Computed values

## β-Si3N4(0001) with 6.0 NH2 and 6.0 NH per nm², etch step (*N)2(*NH)SiF + HF(g) + H2O(g) → (*N)2SiF2···*NH2 + H2O(g) (HF adding across the Si-N back bond (to *NH), with H2O as the proton's relay; biaxially strained by +4%), 1.62 nm² cell
r2SCAN+rVV10 results
calculated gap between the highest occupied and lowest unoccupied levels of the thin slab before reaction, including surface states: 3.98 eV
calculated E_LUMO − E_HOMO of the reacted thin slab (surface states counted, any gas product removed): 3.83 eV

## a-SiO2 (4.1 OH/nm²), etch step (*O)SiF3 + HCl(g) + NH3(g) → *OH + NH3(g) + SiClF3(g) (HCl breaking the last Si-O back bond, with NH3 as the proton's relay; once the site has reacted with 2 HF), scission of the 1.60 Å bond at the Si with starting bonds Si-F 1.56, 1.57, 1.57 Å and Si-O 1.60 Å, in-plane cell area 1.45 nm²
HSE06-D3(BJ)//r2SCAN+rVV10 results
remark: one patch of a glass that a learned potential made; one site of one small amorphous model; the surface is metastable, as it has a lower form
calculated gap between the highest occupied and lowest unoccupied levels of the thin slab before reaction, including surface states: 7.52 eV
vacuum-referenced highest occupied eigenvalue of the slab prior to the step: -9.15 eV
LUMO level of the slab before the etch step (E_vac = 0): -1.62 eV
calculated E_LUMO − E_HOMO of the reacted thin slab (surface states counted, any gas product removed): 7.53 eV
slab HOMO energy vs. vacuum after reaction, with any gas-phase product removed: -8.93 eV
vacuum-aligned lowest unoccupied level of the product slab, free of gaseous products: -1.40 eV

## H-terminated Si(110) (one H per surface Si atom), etch step (*Si)(*SiH)2SiH + H2O(g) → (*Si)(*SiH)SiH(OH) + *SiH2 (H2O breaking the Si-Si chain bond), in-plane cell area of 1.25 nm²
HSE06-D3(BJ)//r2SCAN+rVV10 results
remark: its k-points omit Γ, so the gap may be too wide
calculated gap between the highest occupied and lowest unoccupied levels of the thin slab before reaction, including surface states: 2.51 eV
vacuum-referenced highest occupied eigenvalue of the slab prior to the step: -5.54 eV
LUMO level of the slab before the etch step (E_vac = 0): -3.03 eV
calculated thin-slab bandgap (transition state, surface states included): 2.28 eV
calculated thin-slab energy gap with the products still on the surface, taking surface states into account: 2.49 eV